Calculated properties

| Compound | Case | Theory | Remark | Result |
|---|---|---|---|---|
| amorphous In-Zn oxide (In:Zn = 2:1) | O atom (neighbours Zn at 1.96 Å (which has 4 O), Zn at 2.00 Å (5 O), In at 2.14 Å (4 O), In at 2.42 Å (6 O)), defect-free, quenched sample 7, 1 eV broadening, energy scale calibrated to ZnO's measured peak | LAK with a full core hole on r2SCAN geometries | not checked against measurements; a learned potential made the glass | O K-edge XAS peak cross-section (1st of 3 peaks) 0.92 Mb; peak absorption cross section at the oxygen K edge (2nd peak out of 3) 0.67 Mb; absolute height of the 3rd of 3 oxygen K-edge absorption peaks 0.57 Mb |
| baddeleyite-type hafnium oxide | Ti substituting for Hf paired with Ca substituting for Hf (Ti$_{Hf}$–Ca$_{Hf}$), charge -1, spin 1/2, about C1 symmetry, nucleus: Ti with 6 O at 1.84 to 2.16 Å, part of the defect, 2.78 Å from the atom with the most spin | PBEsol on HSE06 geometries | transition-metal guests' couplings missed their lab check; this charge is never the stable one | A$_{iso}$(⁴⁷Ti) 1.53 MHz; dipolar hyperfine constant T for ⁴⁷Ti (A∥ = a$_{iso}$ + 2T) 0.17 MHz |